DFT results

1. CuAg$_{2}$TeS$_{3}$Cl (Cm, monoclinic): PBE+D3(BJ) mixing energy relative to Cu$_{3}$TeS$_{3}$Cl and Ag$_{3}$TeS$_{3}$Cl in the R3m structure -3.971 meV atom⁻¹